(001) GaIrSc surface (space group Pnma, orthorhombic), d$_{slab}$ = 15.0 Å by DFT (PBEsol) → specific surface energy 2.06 J/m2
Ta3W2Fe (space group P4/mmm), neutral W vacancy, 24-atom cell by r2SCAN meta-GGA → maximum host-atom displacement 0.051 Å
Pd$_{2}$Pt$_{4}$Nb (space group C2/m, monoclinic) by r2SCAN meta-GGA → lattice constant a 8.846 Å, cell length b 3.923 Å, lattice parameter c 6.258 Å, density ρ 16.79 g/cc, mean nearest-neighbor separation 2.752 Å, conventional-cell β 98.36 deg
TlBaAs (space group P3m1, trigonal) by PET-OMat-S (machine-learned potential) → bulk modulus K 27 GPa
(11$\bar{2}$0) SrBaF$_{2}$ surface (space group R$\bar{3}$m, rhombohedral), d$_{slab}$ = 4.4 Å by r2SCAN meta-GGA (remark: doubtful: the average over energy may be far from the value at the Fermi level itself, and can even change the other way) → density of states N(E) averaged over approximately E$_{F}$ ± 0.2 eV 0.420 states/eV per atom
ordered In0.5Ga0.25Al0.25P (space group Pc), neutral Al vacancy (V_Al), periodic cell with 32 atoms by revM06 (remark: doubtful: a missing or small moment may come from starting with too little spin, or none) → calculated max. energy gap near E$_{F}$ 1.253 eV, calculated gap between the highest occupied and lowest unoccupied levels 0.000 eV, total magnetic moment per cell 0.000 Bohr magnetons, max. atomic spin moment m$_{s}$ 0.000 Bohr magnetons [expt.: undoped In0.5Ga0.25Al0.25P (alloy, F-43m): band gap 2.25 eV (disordered alloy, at direct-indirect crossover composition)]
(010) Hg$_{2}$MgTe$_{3}$ surface (space group Cc, monoclinic), d$_{slab}$ = 20.6 Å by HSE06 hybrid DFT → calculated VBM–CBM gap 1.34 eV
NiInO$_{3}$ (space group R3c, rhombohedral) by PBEsol+U → max. atomic spin moment m$_{s}$ 1.223 Bohr magnetons
Fe3Al (space group P63/mmc) by DFT-LDA → density of states N(E) averaged over approximately E$_{F}$ ± 0.2 eV 0.597 states/eV per atom, spin polarization ratio near the Fermi energy -54.51 %, max. atomic spin moment m$_{s}$ 2.328 Bohr magnetons [expt.: Fe3Al (ordered bcc, Fm-3m): ordered moment 2.14 μB (for Fe, Fe site with eight Fe neighbours)]
HfZr2C2N (space group P3m1), neutral O interstitial, 24-atom cell by DFT (PBEsol) → density of states N(E) averaged over approximately E$_{F}$ ± 0.4 eV 0.163 states/eV per atom
CsSrCO3F (space group Amm2), La substituting for Sr, 1 in 4 by r2SCAN meta-GGA → substitutional energy 1.82 eV
(001) BaAs$_{3}$ surface (space group P2$_{1}$/c, monoclinic), d$_{slab}$ = 8.5 Å by SevenNet-0 (machine-learned potential) → specific surface energy 0.33 J/m2
CdGeO$_{3}$ (space group C2/c, monoclinic) by N12-SX → calculated VBM–CBM gap 3.42 eV
AlInScY (space group F$\bar{4}$3m, cubic), Al$_{\mathrm{Y}}$[0] center, supercell of 32 atoms by DFT (PBEsol) → density of states N(E) averaged over approximately E$_{F}$ ± 0.4 eV 0.595 states/eV per atom
FeMnBaP$_{2}$ (space group I$\bar{4}$m2, tetragonal), Cl$_{\mathrm{P}}$ center, substituted fraction x = 1/10 by DFT (PBEsol) → lattice constant a 3.790 Å, lattice parameter c 12.07 Å, average distance from the dopant site to its 4 nearest neighbors 2.160 Å, ΔV$_{atom}$/V$_{atom}$ -0.554 %
Sc$_{2}$YH$_{3}$I$_{6}$ (space group Cm, monoclinic) by r2SCAN meta-GGA (remark: doubtful) → electron effective mass 1.38 m_0